Computed values

Calculations on an O atom (neighbours Ga at 1.89 Å (which has 4 O), Ga at 1.90 Å (4 O), Ga at 1.97 Å (4 O); 3.83 Å from the defect) at an O vacancy (charge +2; the missing O was bonded to 2 In and 1 Ga; nearest metals In at 2.5 Å, Ga at 3.0 Å, In at 3.0 Å, Zn at 3.1 Å and In at 3.3 Å) in low-density a-InGaZnO<sub>4</sub> model with ρ = 5.53 g·cm⁻³ (1 eV broadening, energies calibrated against the measured ZnO peak) with LAK with a full core hole on r2SCAN geometries (remark: not checked against measurements; a learned potential made the glass) yield a cross section at the 1st of 2 maxima in the O K-edge NEXAFS spectrum of 1.49 Mb and an O K-edge absorption cross section at the 2nd of 2 peaks of 0.57 Mb.